Task: estimate the BLYP result for a (110) slab of gupeiite (triiron silicide) (3.9 Å film).
Answer: density of states within about 0.2 eV of the Fermi energy 1.080 states/eV per atom, spin polarisation near the Fermi level -48.60 % and maximum local spin moment 2.653 Bohr magnetons

Task: estimate the optB88-vdW result for a (11-20) slab of AlAg (R-3m, rhombohedral) (5.8 Å film).
Answer: density of states within about 0.2 eV of the Fermi energy 0.313 states/eV per atom

Q: What does PBEsol give for a (010) slab of Ni2Pt2Co (Imm2, orthorhombic) (5.4 Å film)?
A: The density of states within about 0.2 eV of the Fermi energy is 1.347 states/eV per atom, the spin polarisation near the Fermi level is -56.66 % and the maximum local spin moment is 2.053 Bohr magnetons.

Task: estimate the PBE result for RhGe (Pnma).
Answer: density of states within about 0.2 eV of the Fermi energy 0.469 states/eV per atom

Q: What does r2SCAN give for the (100) surface of WMoSi4 (C2/m) (4.1 Å film)?
A: The density of states within about 0.2 eV of the Fermi energy is 0.729 states/eV per atom.

Task: estimate the PBE result for D022 niobium trialuminide.
Answer: density of states within about 0.2 eV of the Fermi energy 0.132 states/eV per atom

Task: estimate the PBE result for the (001) surface of B33 ZrNi (Cmcm) (12.2 Å film).
Answer: density of states within about 0.2 eV of the Fermi energy 0.884 states/eV per atom

Task: estimate the PBEsol result for a (010) slab of Ni3Pd (P21/m, monoclinic) (5.4 Å film).
Answer: density of states within about 0.2 eV of the Fermi energy 1.629 states/eV per atom, spin polarisation near the Fermi level -75.54 % and maximum local spin moment 0.783 Bohr magnetons

Q: What does PBE+rVV10L give for a (100) slab of CuZrSiP (P4/nmm, tetragonal) (7.1 Å film)?
A: The density of states within about 0.2 eV of the Fermi energy is 0.483 states/eV per atom.

Task: estimate the r2SCAN result for TaVC2 (P4/mmm).
Answer: density of states within about 0.2 eV of the Fermi energy 0.480 states/eV per atom and ⟨v_F⟩ 5.437 10⁵ m/s

Task: estimate the PBE result for a (11-20) slab of ZrHfN2 (P-6m2, hexagonal) (6.3 Å film).
Answer: density of states within about 0.2 eV of the Fermi energy 0.560 states/eV per atom

Q: What does PBEsol give for Ni2Pd2PtFe (C2, monoclinic)?
A: The density of states within about 0.2 eV of the Fermi energy is 0.997 states/eV per atom, the spin polarisation near the Fermi level is -60.17 % and the maximum local spin moment is 3.068 Bohr magnetons.

Q: What does PBEsol give for Si3Ge2Sn (P3m1, trigonal)?
A: The density of states within about 0.2 eV of the Fermi energy is 0.095 states/eV per atom, the isotropic shear modulus μ (Hill approximation) is 41.84 GPa, the Hill-averaged Young's modulus is 105.1 GPa, the C11 is 129.2 GPa, the C12 is 46.10 GPa and the C13 is 36.88 GPa.

Q: What does PBEsol give for an atomically thin sheet of SnCuO2 (P4mm, tetragonal) (3 layers) (remark: doubtful)?
A: The density of states within about 0.2 eV of the Fermi energy is 0.363 states/eV per atom.

Q: What does PBE give for a thin film exposing the (100) face of titanium dioxide (about 9 Å thick, with Se for the outermost O) (remark: doubtful)?
A: The density of states within about 0.2 eV of the Fermi energy is 0.340 states/eV per atom.

Q: What does PBE give for the (110) surface of RuCuAl2 (P4/mmm) (4.3 Å film)?
A: The density of states within about 0.2 eV of the Fermi energy is 0.594 states/eV per atom.

Task: estimate the PBEsol result for MgCd (Pmma).
Answer: density of states within about 0.2 eV of the Fermi energy 0.345 states/eV per atom

Task: estimate the PBE result for a (100) slab of VTiO4 (Cmmm, orthorhombic) (9.7 Å film).
Answer: density of states within about 0.2 eV of the Fermi energy 0.325 states/eV per atom, spin polarisation near the Fermi level 97.00 % and maximum local spin moment 0.968 Bohr magnetons

Q: What does optB88-vdW give for NbTiO4 (Cmmm, orthorhombic)?
A: The density of states within about 0.2 eV of the Fermi energy is 0.608 states/eV per atom.

Task: estimate the r2SCAN result for a (010) slab of molybdenum diphosphide (Cmc21, orthorhombic) (16.7 Å film).
Answer: density of states within about 0.2 eV of the Fermi energy 0.213 states/eV per atom

Task: estimate the PBEsol result for manganese bismuth (P63/mmc, hexagonal).
Answer: density of states within about 0.2 eV of the Fermi energy 0.510 states/eV per atom, spin polarisation near the Fermi level 2.27 % and maximum local spin moment 3.397 Bohr magnetons
When MnBi (P63/mmc) is measured, the ordered moment is 3.95 μB (NiAs type, for Mn, neutron diffraction).

Task: estimate the PBEsol result for Ni2Fe3 (R-3m, rhombohedral).
Answer: density of states within about 0.2 eV of the Fermi energy 1.199 states/eV per atom, spin polarisation near the Fermi level -71.28 % and maximum local spin moment 2.703 Bohr magnetons
In the lab, Fe0.6Ni0.4 (alloy, Fm-3m) shows an ordered moment of 2.44 μB (polycrystal, for Fe, 298 K, disordered, neutron scattering).

Task: estimate the revPBE result for a (010) slab of Si4C3Ge (Cm, monoclinic) (4.8 Å film).
Answer: density of states within about 0.2 eV of the Fermi energy 0.329 states/eV per atom

Task: estimate the optB88-vdW result for the (111) surface of L12 Pt3Zn (Pm-3m) (4.5 Å film).
Answer: density of states within about 0.2 eV of the Fermi energy 0.963 states/eV per atom